Simulation summary

Formula & Case & Method & Remark & Result \\
\hline
Si/Rh(211) (stepped surface) & 1.4 Si/nm², most stable site & RPBE on rescaled rev-vdW-DF2 geometries & the same calculation in rev-vdW-DF2 missed its lab check on pure metals & E_ads of Si vs. bulk Si, negative if exothermic -2.06 eV \\
atomic O on the FM Ni(100) surface & 1.8 O/nm², most stable site & r²SCAN+rVV10 on rescaled rev-vdW-DF2 geometries & the same calculation in rev-vdW-DF2 missed its lab check on pure metals & ΔE_ads for H2O(g) + * → O* + H2(g) (negative if exothermic) -0.62 eV \\